Computed values

LAK on r2SCAN geometries predicts that an O atom (bonded to 2 In and 2 Zn; 2.85 Å from the defect) (the lower in coupling of 2 such) at an O vacancy with one H 2.4 Å away (charge -1; as H on metal; the missing O was bonded to 1 In and 2 Zn; the metals nearest to the vacant site are Zn at 1.5 Å, Zn at 1.6 Å, In at 2.4 Å, Zn at 2.8 Å and Zn at 2.9 Å) in a-InGaZnO (In:Ga:Zn = 5:1:6) (remark: such values missed their lab check; a learned potential made the glass; it may ionize in a larger cell; metals trap two of the electrons, and in HSE06 such forms are almost never as stable as charge +1) has an oxygen-17 quadrupolar coupling C_Q of -3.21 MHz. HSE06 gives the Al–Au complex (Al_{Si}–Au_{Si}) in diamond cubic elemental silicon (charge 0, spin 1, about C3v symmetry, nucleus: Si with 4 Si at 2.34 to 2.36 Å, 3.91 Å from the atom with the most spin, mean of 6 alike) (remark: the ground state is unsure; the isotropic part lacks core polarization) a ²⁹Si A-tensor principal component of least magnitude of -0.97 MHz, a middle principal silicon-29 HFC value by magnitude of -1.17 MHz and a ²⁹Si HF tensor principal value Aii (largest in magnitude) of -6.99 MHz. LAK ΔSCF on r2SCAN geometries predicts that a Zn atom (neighbours O at 2.02, 2.02 and 2.08 Å; H at 1.58 Å; nearest metal Ga at 2.84 Å; 1.58 Å from the defect) at interstitial H (charge -1; as H on metal; nearest metals Zn at 1.6 Å, Zn at 1.8 Å, Ga at 3.1 Å, Ga at 3.2 Å and Zn at 3.3 Å) in gallium zinc oxide (amorphous, 1 Ga per 1 Zn) (remark: not checked against measurements; a learned potential made the glass; usually not the lowest form at this charge; without the cell's charged background, about 0.2 eV higher per unit of positive charge) has a Zn 2p XPS binding energy shift vs. the mean over Zn atoms in the defect-free film of 0.56 eV. ωB97X-D3(BJ) gives the gas-phase oxidative addition Mo(C6H6)(CO)2 + CH3CH2I → Mo(C2H5)(C6H6)I(CO)2 (remark: the path may end in a higher isomer of the product) a Hirshfeld charge on Mo in the product of 0.32 e. RPBE gives Mg diffusion along the Cu(111)/O-terminated α-quartz SiO2(0001) coincidence interface (4:1 heterointerface supercell, azimuthal angle 0°, misfit strain of 2.8% and 2.8% accommodated in SiO2) (remark: the same calculation in r2SCAN missed its lab check; an idealized interface; may depend on the cell's width) a Mg interstitial/interstitialcy migration energy, [1-21] direction of 1.61 eV. harmonic transition-state theory on rev-vdW-DF2 predicts that the reaction NO* → N* + O* on Al/Cu-terminated η2-CuAl(001) (axes b < c < a) (remark: this method missed its lab check on barriers) has a log₁₀ of the forward rate constant kf (s⁻¹) at 200 °C of 11.5, a log₁₀ of the forward rate constant kf (s⁻¹) at 300 °C of 11.8, a log₁₀ of the forward rate constant kf (s⁻¹) at 400 °C of 12.0 and a log10 of the reverse reaction rate per site in s⁻¹ at unit coverages and 300 °C of -9.8. harmonic transition-state theory on rev-vdW-DF2 gives the reaction AlH(dmap)* → Al(dmap)* + H* on Al-terminated NiAl(100) (dmap: 1-dimethylamino-2-propoxide) (remark: this method missed its lab check on barriers) a log₁₀ of the forward rate constant kf (s⁻¹) at 200 °C of 9.7, a log₁₀ of the forward rate constant kf (s⁻¹) at 300 °C of 10.3, a log₁₀ of the forward rate constant kf (s⁻¹) at 400 °C of 10.8 and a log10 of the reverse reaction rate per site in s⁻¹ at unit coverages and 300 °C of 9.5. HSE06 predicts that the Al–B complex (Al_{Si}–B_{Si}) in 3C-carborundum (#216) (3C polytype, charge -1, spin 1/2, about Cs symmetry, nucleus: B with 4 C at 1.69 to 1.86 Å, part of the defect, 1.69 Å from the atom with the most spin) has a boron-11 quadrupole coupling constant (QCC) of 1.04 MHz, a η of 0.21, a spin density integrated over the atom's Voronoi cell of 0.007 electrons, a Ns↑ − Ns↓ in the atom's PAW sphere of -0.004 electrons and a p contribution to the site's PAW-sphere spin magnetisation of 0.002 electrons. harmonic transition-state theory on RPBE//rev-vdW-DF2 gives the decomposition of AlCl3* to AlCl2* + Cl* over aluminum-terminated RuAl(100) with preadsorbed fluorine (13.0 atoms/nm²) (slab cell with a surface area of 1.07 nm²) (remark: the surface itself rearranges; the layer rearranges into a higher form than its reference, and a lower one may exist; the barrier may be too high, as the path starts above the reactants' lowest state; the saddle has no imaginary mode on a rigid slab; may be too fast, as any rise to the separated fragments isn't counted) a log₁₀ of the forward rate constant kf (s⁻¹) at 200 °C of 5.2, a log₁₀ of the forward rate constant kf (s⁻¹) at 300 °C of 6.4 and a log₁₀ of the forward rate constant kf (s⁻¹) at 400 °C of 7.2. RPBE predicts that O at a vacancy of Au near Au on Al's site in AuAl (#11) (replacing one 2e Al atom whose nearest neighbor is Au at 2.59 Å, cell with β = 92°) (remark: not checked against measurements) has a formation energy relative to that of interstitial O next to a vacancy of Al, vacancy on the 2e Al site whose nearest neighbor is Au at 2.59 Å of -0.98 eV. r2SCAN+rVV10//rev-vdW-DF2 gives the reaction SiI* → I* + Si* on Si/Ti-terminated Ti5Si3(0001) (remark: not checked against measurements; run without spin, with rev-vdW-DF2's change with spin added; the program warned about an electronic state) an energy change of the surface reaction, each species adsorbed on its own of -1.51 eV. LAK ΔSCF on r2SCAN geometries predicts that a Zn atom (neighbours O at 1.89, 1.92, 1.97 and 2.03 Å; nearest metal Zn at 2.81 Å) in gallium zinc oxide (amorphous, 1 Ga per 5 Zn) (quenched structure 3, no defects) (remark: not checked against measurements; a learned potential made the glass) has a Zn 2p XPS binding energy shift vs. the mean over Zn atoms in the defect-free film of -0.70 eV.